With r²SCAN+U, we obtain for Be10Mn3O16 (P2/m) a formation enthalpy of -2.59 eV per atom. With r2SCAN meta-GGA, we obtain for Hf12Co2Be4Sn (Immm) (no spin) a formation enthalpy of -0.07 eV per atom. With r2SCAN meta-GGA, we obtain for Rb2Ba4Si2O9 (I4/m) a formation enthalpy of -2.87 eV per atom. Calculations on Cs2NaGaI6 (Fm-3m) with r²SCAN+rVV10 yield a formation enthalpy of -1.18 eV per atom. With r²SCAN0, we obtain for CsRbTeF6 (P3) a formation enthalpy of -2.66 eV per atom. Calculations on Y2Th2GeTe5 (P2/m) with r²SCAN+rVV10 yield a formation enthalpy of -1.36 eV per atom. Calculations on KMnFeO4 (P1) with r²SCAN+U yield a formation enthalpy of -1.88 eV per atom. Calculations on LiBe3CrS5 (P3m1) with DFT (PBE) yield a formation enthalpy of -1.04 eV per atom.